Simulation summary

Calculations on Cl substituting for Cu at the coincidence interface of Al-terminated θ-CuAl2(001) with TiN(001) (one solute atom per 0.72 nm², matched at 1:4 surface cells, rotated by 0°, TiN strained by 0.3% and 0.3%) with r²SCAN (remark: not checked against measurements; an idealized interface, with no sites tried inside the TiN; the solute relaxes over 1 Å off that site) yield a segregation energy from its most stable form, off the lattice sites beside an empty Cu site, in bulk CuAl2 (negative if bound) (most stable site) of -1.04 eV.
Calculations on substitutional S on the Cu sublattice at the Σ5 (310)/[001] STGB in θ-CuAl₂ (0.91 nm² per solute atom) with GGA-PBEsol (remark: not checked against measurements; the solute relaxes over 1 Å off that site) yield a segregation energy from its most stable form, off the lattice sites beside an empty Cu site, in bulk CuAl2 (negative if bound) (most stable site) of -0.95 eV.